First-principles data

formula & case & theory & remark & result \\
\hline
low-density amorphous InGaZnO4 (5.53 g/cm³) & Zn atom (bonded to 4 O at 1.90 to 2.10 Å), quenched sample no. 8, free of defects & r²SCAN with semicore states & such values missed their lab check; a learned potential made the glass & C_Q (e²qQ/h) of ⁶⁷Zn 25.4 MHz \\
amorphous In-Zn oxide (In:Zn = 1:3) & Zn atom (bonded to 4 O; to 5 O without the defect; 2.60 Å from the defect) at an O vacancy holding one H (charge +1; as H on metal; the missing O was bonded to 2 In and 2 Zn; nearest metals Zn at 1.8 Å, In at 2.2 Å, In at 2.4 Å, Zn at 2.6 Å and Zn at 3.0 Å) & LAK on r²SCAN geometries & such values missed their lab check; a learned potential made the glass & C_Q (e²qQ/h) of ⁶⁷Zn 23.4 MHz \\
amorphous In-Ga-Zn-O (In:Ga:Zn = 3:1:2) & Zn atom (bonded to 4 O; 3.20 Å from the defect) at interstitial H (charge -1; as H on metal; nearest metals Zn at 1.7 Å, In at 1.9 Å, In at 2.8 Å, Zn at 3.0 Å and Zn at 3.2 Å) & HSE06 on r²SCAN geometries & such values missed their lab check; a learned potential made the glass; usually not the lowest form at this charge; includes a lasting rearrangement of the glass; the sign means little, as η is near 1 & C_Q (e²qQ/h) of ⁶⁷Zn 15.2 MHz \\
Ga-Zn-O in the amorphous phase (Ga:Zn at. ratio 1:5) & Zn atom (bonded to 3 O; to 4 O without the defect; 1.92 Å from the defect) at an O vacancy (charge 0; the missing O was bonded to 4 Zn; nearest metals Zn at 1.6 Å, Zn at 1.7 Å, Zn at 1.7 Å, Zn at 1.9 Å and Zn at 3.7 Å) & r²SCAN & such values missed their lab check; a learned potential made the glass & C_Q (e²qQ/h) of ⁶⁷Zn 20.6 MHz; η (EFG) 0.35 \\
amorphous In-Ga-Zn-O (In:Ga:Zn = 4:1:1) & Zn atom (bonded to 4 O; 2.96 Å from the defect) at an O vacancy holding one H (charge +1; as H on metal; the missing O was bonded to 3 In and 1 Zn; nearest metals In at 2.0 Å, In at 2.2 Å, Zn at 2.3 Å, In at 2.4 Å and Zn at 3.2 Å) & HSE06 on r²SCAN geometries & such values missed their lab check; a learned potential made the glass & C_Q (e²qQ/h) of ⁶⁷Zn -15.4 MHz \\
amorphous In-Ga-Zn oxide (In:Ga:Zn = 1:1:2) & Zn atom (bonded to 4 O and 1 H; to 4 O without the defect; 1.59 Å from the defect) at an O vacancy holding one H (charge +1; as H on metal; the missing O was bonded to 1 In, 1 Ga and 2 Zn; nearest metals Zn at 1.6 Å, In at 2.0 Å, Ga at 2.5 Å, Zn at 3.1 Å and Zn at 3.3 Å) & r²SCAN & such values missed their lab check; a learned potential made the glass; includes a lasting rearrangement of the glass; the sign means little, as η is near 1 & C_Q (e²qQ/h) of ⁶⁷Zn 16.3 MHz; η (EFG) 0.95 \\
amorphous In-Ga-Zn-O (In:Ga:Zn = 1:1:4) & Zn atom (bonded to 3 O and 1 H; to 4 O without the defect; 1.73 Å from the defect) at an O vacancy holding two H (charge 0; as two H on metals; the missing O was bonded to 1 Ga and 2 Zn; nearest metals Zn at 1.8 Å, Zn at 1.9 Å, Ga at 2.4 Å, Zn at 3.3 Å and Ga at 3.3 Å) & r²SCAN & such values missed their lab check; a learned potential made the glass & C_Q (e²qQ/h) of ⁶⁷Zn -15.7 MHz; η (EFG) 0.72 \\
amorphous In-Ga-Zn oxide (In:Ga:Zn = 2:1:2) & Zn atom (bonded to 4 O; 3.57 Å from the defect) at an O vacancy (charge 0; the missing O was bonded to 2 In and 2 Zn; nearest metals Zn at 1.8 Å, In at 1.9 Å, Zn at 2.2 Å, In at 2.5 Å and In at 2.9 Å) & r²SCAN & such values missed their lab check; a learned potential made the glass; it may ionize in a larger cell & C_Q (e²qQ/h) of ⁶⁷Zn 26.0 MHz; η (EFG) 0.49 \\
amorphous In-Ga-Zn-O (In:Ga:Zn = 1:3:6) & Zn atom (bonded to 4 O; to 5 O without the defect; 2.51 Å from the defect) at an O vacancy holding one H (charge +1; as H on metal; the missing O was bonded to 2 Ga and 2 Zn; nearest metals Ga at 1.8 Å, Ga at 2.3 Å, Zn at 2.3 Å, Zn at 2.5 Å and Zn at 3.2 Å) & LAK on r²SCAN geometries & such values missed their lab check; a learned potential made the glass & C_Q (e²qQ/h) of ⁶⁷Zn 30.5 MHz \\
amorphous In-Ga-Zn-O (In:Ga:Zn = 2:1:3) & Zn atom (bonded to 5 O; to 6 O without the defect; 2.51 Å from the defect) at an O vacancy (charge +2; the missing O was bonded to 2 In and 2 Zn; nearest metals Zn at 2.5 Å, Zn at 2.5 Å, In at 2.5 Å, In at 3.0 Å and Zn at 3.1 Å) & r²SCAN & such values missed their lab check; a learned potential made the glass & C_Q (e²qQ/h) of ⁶⁷Zn 20.9 MHz; η (EFG) 0.51 \\
amorphous In-Ga-Zn-O (In:Ga:Zn = 2:1:1) & Zn atom (bonded to 4 O; 2.82 Å from the defect) at interstitial H (charge -1; as a hydroxyl; nearest metals Ga at 2.3 Å, Zn at 2.5 Å, In at 2.7 Å, In at 2.8 Å and Zn at 2.8 Å) & LAK on r²SCAN geometries & such values missed their lab check; a learned potential made the glass; it may ionize in a larger cell; metals trap two of the electrons, and in HSE06 such forms are almost never as stable as charge +1; includes a lasting rearrangement of the glass & C_Q (e²qQ/h) of ⁶⁷Zn -15.0 MHz \\
Ga-Zn-O in the amorphous phase (Ga:Zn at. ratio 1:2) & Zn atom (bonded to 3 O; to 4 O without the defect; 2.01 Å from the defect) at an O vacancy (charge 0; the missing O was bonded to 1 Ga and 2 Zn; nearest metals Ga at 1.5 Å, Zn at 1.6 Å, Zn at 2.0 Å, Ga at 3.1 Å and Zn at 3.6 Å) & LAK on r²SCAN geometries & such values missed their lab check; a learned potential made the glass & C_Q (e²qQ/h) of ⁶⁷Zn 28.6 MHz \\